Computed values

According to r²SCAN, Be1 Li6 Si2 (P3m1) has a magnetic moment of 0.00 μB per atom.
According to r²SCAN, C2 Mg1 Se1 Ti4 (P-6m2) has a magnetic moment of 0.00 μB per atom.
According to r²SCAN, silver iodide (AgI) (R3m) has a magnetic moment of 0.00 μB per atom.